DFT results

Ru2ZrSi in No. 225 (temperature: 900, bands: hse06, carriers: holes, doping: 19) was studied in AMSET without the carriers' screening of phonons (r²SCAN's bands fitted to HSE06's, with spin-orbit coupling), where its share of polar phonons in the pure crystal's scattering of holes at 900 K equals 86 %, its rate at which polar phonons scatter holes in the pure crystal at 900 K equals 51.5 per ps and its Seebeck coefficient with 10¹⁹ holes per cm³ at 900 K by AMSET equals 317 μV/K. Within DFT (r2SCAN), BeAl2S4 in No. 227 is found to have a shear modulus of 65 GPa and a Young's modulus of 160 GPa. Mn3CoB4 in No. 6 was studied in DFT (r2SCAN), where its density equals 6.79 g/cm³, its energy above competing phases equals 38 meV/atom, its cohesive energy equals 5.28 eV/atom and its states at Fermi level equals 0.32 per eV per atom. Zr4N3 in No. 194 was studied in DFT (PBEsol), where its density equals 7.08 g/cm³, its energy above competing phases equals 111 meV/atom and its states at Fermi level equals 0.51 per eV per atom. La2Ni2I in C2/m was studied in DFT (r2SCAN), where its formation energy equals -0.8 eV per atom. Ti3TaN4 in Pm-3m was studied in DFT (r2SCAN), where its formation energy equals -1.7 eV per atom. Within r²SCAN+DMFT at 600 K with a fixed double counting, FeAl2Si2 in C2/m is found to have a daylight transmittance of a metal's 10 nm film by DMFT of 15 %, a paramagnet's gap in DMFT's optics of 0.0 eV, a weight of the conductivity under 0.5 eV by DMFT, as a share of the bands' of 91 %, an absorption coefficient at 5000 nm by DMFT of 31.7 per μm, a reflectance at 5000 nm by DMFT of 88 % and a solar absorptance of a flat surface by DMFT of 45 %. Within DFT (r2SCAN), Ba3Ta2O7 in No. 139 is found to have a computed band gap of 0.0 eV. Within r²SCAN's bands fitted to HSE06's (with spin-orbit coupling), KAlSb4 in No. 62 (temperature: 600, bands: hse06, carriers: electrons, doping: 19) is found to have a band gap of the bands used, in HSE06 with spin-orbit coupling of 0.66 eV. Within r²SCAN+rVV10, AgScTeSe in No. 156 is found to have a density of 6.29 g/cm³, an energy above competing phases of 69 meV/atom and a cohesive energy of 4.23 eV/atom. SrMgBiH in No. 129 was studied in DFT (r2SCAN) (remark: with a line 100% as strong at 701 cm⁻¹), where its strongest infrared line equals 762 cm⁻¹. Within G0W0 from r²SCAN, with spin-orbit coupling where it matters, averaged at 300 K, over all directions, ZnGa2SnAs4 in I-4 (start: r²SCAN, carriers: electrons) is found to have a mean electron mass by G0W0 of 0.05 mₑ.